* hexagonal Cr₂In₂C (space group P6₃/mmc): DFT (PBEsol) enthalpy of formation 0.01 eV/atom
* V3WC4 (space group P4/mmm): DFT (r2SCAN) (remark: doubtful) ΘD (elastic) 806.6 K
* monoclinic Cs₂Rb₂Ag₂PAs (space group Pm): optB86b-vdW computed bandgap 1.08 eV
* trigonal AgScSe₂ (space group P3m1): MGGAC mh* (harmonic average over directions) 0.429 m₀
* TaP (space group I41md): Hartree-Fock+SOC volume per atom 16.4 A^3/atom
* monoclinic SrWAs₃ (space group C2/m): PET-OMAD-S (machine-learned potential) enthalpy of formation -0.16 eV/atom
* monoclinic La₄Zr₃TiBi₂Sb₂ (space group C2): DFT (r2SCAN) crystal density 7.427 g/cm^3, mean nearest-neighbour (NN) spacing 3.117 angstrom, cell length a 6.284 angstrom, b-axis length 17.43 angstrom, unit cell dimension c 6.280 angstrom, β (conventional cell) 90.62 degrees
* C18H12 (space group C2/c), at 2 GPa: r²SCAN+D3(BJ) average electron effective mass 1.00 m₀
* orthorhombic Cr₄CoNiB₄ (space group Pmmm), (100) plane strained biaxially by +2%, remaining dimensions unchanged: DFT (PBEsol) density of electronic states g(E) within roughly 0.2 eV on either side of the Fermi level 0.692 states/eV per atom, strain energy per atom 13.69 meV per atom, mean in-plane stress σ∥ (positive = tensile) 12.31 GPa
* trigonal Pd₄CuIn₅ (space group P3m1), +1% equibiaxial strain in (0001): PET-MAD-S 1.6 (machine-learned potential) strain energy per atom 0.629 meV per atom, mean in-plane stress σ∥ (positive = tensile) 0.533 GPa
* tetragonal Nb₇Mo (space group P4/mmm), (110) plane strained biaxially by +1.5%, remaining dimensions unchanged: GFN1-xTB (tight binding) strain energy per atom 6.560 meV per atom, mean in-plane stress σ∥ (positive = tensile) 3.282 GPa
* triclinic C₇H₇Cl₂CuN₇ (space group P1̄), P = 3 GPa: DFT (r2SCAN) maximum local spin moment 0.581 μB